Calculated properties

formula, symmetry, case, functional, remark, substitution energy E_sub [eV]
Ba3Au4, R-3, "copper substituting for gold (site 1 of 3), 1 out of 16", vdW-DF3-opt1, doubtful: it includes the strain energy of another functional's geometry, 1.39
CsFeF4, P4/nmm, "rubidium substituting for cesium (site 2 of 2), 1 out of 4", r2SCAN, not the ground state, 0.06